Calculated properties

With RPBE, we obtain for an isolated Pt adatom on Ni(111) under 1.5% biaxial compressive strain (remark: not checked against measurements) a hopping diffusion barrier E_hop along the lowest-barrier direction of 0.075 eV.
With harmonic transition-state theory on RPBE//rev-vdW-DF2, we obtain for the reaction Ru(dmbd)(CO)3* + O* → Ru(CO)3* + CH3C(CH2)C(CH3)CH2O* on Ru(10-15) (dmbd: 2,3-dimethylbutadiene) (remark: the barrier may be far too high, as the path may not begin at the reactant's lowest pose) a log10(k_f/s⁻¹) at 200 °C, per site at unit coverages of -6.3, a log10(k_f/s⁻¹) at 300 °C, per site at unit coverages of -2.8, a log10(k_f/s⁻¹) at 400 °C, per site at unit coverages of -0.3 and a log10 of the reverse rate coefficient in s⁻¹ per surface site at 300 °C, for unit coverages of the reacting species of -4.9.
With HSE06 ΔSCF on r²SCAN+rVV10 geometries, we obtain for a surface O atom (bonded to 2 Zr, and to Ti of the adsorbate; 0.1 Å above the adsorbate-free surface's top heavy atom) beside reacted Ti(OiPr)4 (split into C9H21O3Ti (on O and Zr) and C3H7O (on Zr)) on clean m-ZrO2(-111) (adsorbate coverage of 0.56 per nm²) (remark: its lab check passed, but had no case like this; other products may be lower) a BE(O 1s) relative to E_vac of the surface prior to adsorption (single-line experimental calibration) of 535.00 eV and an O 1s relative binding energy (substrate line set to zero) of -0.18 eV.
Calculations on a gain peak (mostly the Si-O stretch of O bonded to Ge and Si) in the infrared difference spectrum (after less before, reacting groups only, field normal to the surface, 20 cm-1 line width) of the step Ge-O-H* + Hf(NMe2)4 → Ge-O-Hf(NMe2)3* + HNMe2 (earlier: GeCl4 binds at O-H and loses Cl as HCl, then H2O replaces the grafted group's Cl with OH, releasing HCl (three times)) on α-cristobalite SiO2(101) with 4.9 single silanols per nm² (1.6 nm² cell) with r²SCAN+rVV10 (remark: such values missed their lab check in r2SCAN+rVV10; the product may have lower forms) yield a harm. freq. of 1087 cm^-1.
With DFT (r2SCAN), we obtain for cleavage through a sheet of Si on Ti sites in the (100) plane of TiN (space group Fm-3m) (2.79 Si per nm² or 1 per 4 primitive cells of the plane, neutral cell, cut between atomic planes 2.12 Å apart, with Ti and N outermost on both sides) a rigid decohesion energy at an opening of 2.2 Å of 3.372 J m-2 and an unrelaxed cleavage energy at full separation of 3.621 J m-2.
Calculations on an O atom (bonded to 3 Ga; 2.95 Å from the defect) at interstitial H (charge -1; as H on metal; nearest metals Ga at 1.5 Å, Zn at 2.2 Å, Ga at 2.7 Å, Ga at 3.0 Å and Ga at 3.3 Å) in a-GaZnO (Ga:Zn = 5:1) with DFT (r2SCAN) (remark: such values missed their lab check; a learned potential made the glass; usually not the lowest form at this charge; includes a lasting rearrangement of the glass) yield a ¹⁷O C_Q of 4.62 MHz and a quadrupolar asymmetry of 0.44.
With ωB97M(2) with measured sublimation enthalpies, we obtain for the reaction 1/2 [Cu(iPr-amd)]2(g) + 1/2 AlCl3(g) → Cu(s) + 1/2 AlCl(g) + CH3CH(CH3)NC(CH3)NC(CH3)CH3(g) + HCl(g) (iPr-amd: N,N'-diisopropylacetamidinate) (remark: the same calculation in ωB97M-V missed its lab check) a reaction enthalpy at 298 K of 2.60 eV.
With DD-PBE0 on HSE06 geometries, we obtain for Hg_Si in β-Si3N4 (charge -3, spin 1/2, about Cs symmetry, nucleus: Si with 4 N at 1.65 to 1.77 Å, 2.9 Å from the atom with the most spin, mean of 2 alike) (remark: this charge is never the stable one) a site spin magnetisation (Voronoi-cell integration) of -0.001 electrons.
Calculations on a bilayer of PtSSe (S-Pt-Se from the bottom) on ZrS2 in AbC CaB stacking (sites lettered from the bottom, anions in capitals, strained to a common lattice) with rev-vdW-DF2 (remark: not checked against measurements) yield an electrostatic potential jump from the vacuum below to the vacuum above of 827.8 mV.
With HSE06 on r²SCAN geometries, we obtain for an O atom (bonded to 3 Ga at 1.83 to 1.94 Å) in amorphous InGaZnO_x (In/Ga/Zn molar ratio 1/4/1) (quenched structure 3, no defects) (remark: such values missed their lab check; a learned potential made the glass) a ¹⁷O C_Q of 4.67 MHz.
With r²SCAN+rVV10, we obtain for a surface Ga atom (bonded to 3 O, and to O of the adsorbate; 1.5 Å below the adsorbate-free surface's top heavy atom) beside the adsorbed product of the step O-SnBr3* + H2O → O-SnBr2(OH)* + HBr (earlier: SnBr4 binds at O-H and loses Br as HBr) on amorphous InGaZnO4 with 6.9 OH per nm² (coverage 0.86 per nm²) (remark: one small patch, and a learned potential made the glass; the surface is metastable, as it has a lower form; the product may have lower forms) a shortest Ga–O bond length of 1.80 Å, a longest Ga–O bond of 1.87 Å and a Ga–O bond length to the adsorbate of 1.91 Å.
With r²SCAN+rVV10, we obtain for the band of the Mo-Cl stretch of Cl bonded to Mo (mixed with the Hf-O stretch of O bonded to Hf and Mo; one mode per cell) at the reacting site before the step O-MoO2Cl* + H2O → O-MoO2(OH)* + HCl (earlier: MoO2Cl2 binds at O-H and loses Cl as HCl) on hydroxylated (-111) surface of monoclinic HfO2 with 2.3 terminal OH/nm² and 2.3 bridging OH/nm² (supercell cross-section 1.3 nm²) (remark: not checked against measurements) an infrared intensity per cell for polarization perpendicular to the surface of 4.9 km/mol.
Calculations on the aqueous oxidation of the Si-Si bond of SiH3-SiH3 (a cluster model of silicon) by H2O2 with H3O⁺ (3 additional explicit water molecules, 1 M preassociated etchant, single-step oxidation) with ωB97M-V/C-PCM//B3LYP-D4 (remark: this method missed its lab check; the change with temperature is unreliable; another saddle is lower in this method) yield a log10 of the Eyring rate constant per bond (s⁻¹) at 80 °C and 1 M preassociated etchant of -9.2.
Calculations on the gas-phase reaction Rh(cod)Cp + PH3 → Rh(PH2)(cod) + CpH (cod: 1,5-cyclooctadiene) with PW6B95-D3(BJ)//ωB97X-D3(BJ) (remark: the same calculation in ωB97M-V missed its lab check on activation energies; the saddle lies below the separated products) yield a Δ‡H at 298 K (singlet PES, referenced to separated reactants) of 111.8 kJ/mol.
Calculations on the product complex of the gas-phase ligand exchange ZrCl4 + In(CH3)3 → Zr(CH3)Cl3 + In(CH3)2Cl (singlet) with r²SCAN-D4//ωB97X-D3(BJ) (remark: not checked against measurements) yield an enthalpy relative to the separated reactants at 298 K of -70.7 kJ/mol.
With r²SCAN+rVV10, we obtain for a slab model of the orthorhombic Pca21 Hf0.5Zr0.5O2 (101) surface (free-standing, 8 cation layers) (both faces modified, each with 2 × (2 F replacing one O) per 37 Å² cell, Hf and Zr occupying alternate planes, polar along c) (remark: not checked against measurements; includes the effect of the field from its faces' net charge; it may have no barrier to the lower form; only metastable) a surface excess energy per unit area, averaged over the top and bottom surfaces and referenced to the crystal and free HF and H2O at 0 K of -0.171 J m-2, an E_rel w.r.t. bulk monoclinic P21/c, HF(g) and H2O(g) at 0 K of -10.5 meV per cation and a ΔE above the lowest-energy configuration found for the same film of 49 meV per cation.